DFT results

LiAg₃HfSe₄ [#215]
functional: r²SCAN+rVV10
E_form: -0.74 eV/atom

TiAuGa [P63/mmc]
functional: DFT (r2SCAN)
E_form: -0.47 eV/atom

PbBiF₅ [#129]
functional: r²SCAN+rVV10
E_form: -2.59 eV/atom

ThSi2-type barium digermanide [#141]
functional: DFT (r2SCAN)
E_form: -0.58 eV/atom

Tl₂HfSe₃ [#11]
functional: DFT (r2SCAN)
E_form: -1.04 eV/atom

RbZnGaF₆ [#74], spin-restricted
functional: r²SCAN+U
E_form: -2.90 eV/atom

barium chromate (BaCrO₄) [#62]
functional: r²SCAN+U
E_form: -2.51 eV/atom
experimental value: formation enthalpy -1426 kJ/mol (orthorhombic)

Hg₄O₂BrF [#9]
functional: r²SCAN+D4
E_form: -0.66 eV/atom

TiVO4 [I-4m2]
functional: DFT (r2SCAN)
E_form: -2.94 eV/atom

Sr3Ca2Fe3O12 [P1]
functional: r²SCAN+U
E_form: -2.27 eV/atom

Ti4Nb9 [I4/m]
functional: DFT (r2SCAN)
E_form: 0.06 eV/atom

KFeZnP₂ [#66]
functional: DFT (r2SCAN)
E_form: -0.49 eV/atom

TlCa₂MnO₅ [#46]
functional: r²SCAN+U
E_form: -2.30 eV/atom

Ta₃O₇F [#35]
functional: DFT (r2SCAN)
E_form: -3.15 eV/atom

LiTlAlF₆ [#163]
functional: DFT (r2SCAN)
E_form: -3.03 eV/atom

KBaFeO₂ [#129]
functional: DFT (r2SCAN)
E_form: -1.71 eV/atom